Computed values

SrCd<sub>4</sub>Ge<sub>3</sub> (P4/mmm) by r²SCAN -> density ρ 6.620 g/cm³, average nearest-neighbour interatomic distance 2.806 angstrom, lattice parameter a 4.645 angstrom, c-axis length 8.780 angstrom, ⟨d⟩ from the Cd site to its 5 NNs 2.889 angstrom
P8Te9 (R-3m) by r²SCAN+D3(BJ) -> density ρ 5.654 g/cm³, average nearest-neighbour interatomic distance 2.712 angstrom, lattice parameter a 3.868 angstrom, c-axis length 94.93 angstrom, average distance from the Te site to the atoms in its nearest-neighbour shell 2.788 angstrom
Mo<sub>3</sub>Fe<sub>2</sub> (P4/mmm) by GGA-PBEsol -> density ρ 9.793 g/cm³, average nearest-neighbour interatomic distance 2.591 angstrom, lattice parameter a 3.049 angstrom, c-axis length 14.58 angstrom, ⟨d⟩ from the Fe site to its 8 NNs 2.587 angstrom
Zr3GeP (Cmcm) by r²SCAN -> density ρ 6.236 g/cm³, average nearest-neighbour interatomic distance 2.562 angstrom, lattice parameter a 3.740 angstrom, cell parameter along the b axis 11.46 angstrom, c-axis length 9.376 angstrom, ⟨d⟩ from the P site to its 6 NNs 2.530 angstrom
LaRuC<sub>2</sub> (Amm2) by r²SCAN -> density ρ 7.201 g/cm³, average nearest-neighbour interatomic distance 1.909 angstrom, lattice parameter a 4.092 angstrom, cell parameter along the b axis 4.749 angstrom, c-axis length 6.265 angstrom, minimum distance from Ru to any other atom 2.019 angstrom
W2SnS6 (P3m1) by r²SCAN+D3(BJ) -> density ρ 6.468 g/cm³, average nearest-neighbour interatomic distance 2.462 angstrom, lattice parameter a 3.302 angstrom, c-axis length 18.45 angstrom, ⟨d⟩ from the W site to its 6 NNs 2.437 angstrom
Ti<sub>3</sub>CoS<sub>6</sub> (R3), R3 order with 55% unlike pairs by r²SCAN -> density ρ 3.719 g/cm³, average nearest-neighbour interatomic distance 2.426 angstrom, lattice parameter a 5.973 angstrom, c-axis length 34.23 angstrom
In<sub>4</sub>Sn<sub>3</sub>PbTe<sub>4</sub> (Pm) by r²SCAN+D3(BJ) -> density ρ 5.822 g/cm³, average nearest-neighbour interatomic distance 2.824 angstrom, lattice parameter a 7.759 angstrom, cell parameter along the b axis 4.482 angstrom, c-axis length 12.83 angstrom, conventional unit-cell parameter β 101.6 °
SmS2 (Pbcm) by rVV10 -> density ρ 5.101 g/cm³, average nearest-neighbour interatomic distance 2.732 angstrom, lattice parameter a 6.966 angstrom, cell parameter along the b axis 7.628 angstrom, c-axis length 5.256 angstrom, minimum distance from Sm to any other atom 2.785 angstrom; vs measured: SmS2 (cubic): density = 5.66 g/cm³
Cd<sub>5</sub>ZnS<sub>3</sub>Se<sub>3</sub> (P3m1) by r²SCAN -> density ρ 5.086 g/cm³, average nearest-neighbour interatomic distance 2.537 angstrom, lattice parameter a 4.183 angstrom, c-axis length 20.70 angstrom, ⟨d⟩ from the Zn site to its 4 NNs 2.480 angstrom
Hf<sub>3</sub>TiC<sub>2</sub>O<sub>2</sub> (P-3m1) by r²SCAN -> density ρ 11.28 g/cm³, average nearest-neighbour interatomic distance 2.231 angstrom, lattice parameter a 3.160 angstrom, c-axis length 21.76 angstrom, ⟨d⟩ from the O site to its 6 NNs 2.371 angstrom
Nb<sub>5</sub>Se<sub>3</sub>S (Cm) by r²SCAN -> density ρ 7.330 g/cm³, average nearest-neighbour interatomic distance 2.589 angstrom, lattice parameter a 13.89 angstrom, cell parameter along the b axis 3.415 angstrom, c-axis length 9.742 angstrom, conventional unit-cell parameter β 134.0 °